compound	space group	theory	formation energy [eV per atom]
HfTi2B4	P-4m2	r²SCAN	-0.93
Ba2ZrTiO6	Fm-3m	GGA-PBEsol	-3.30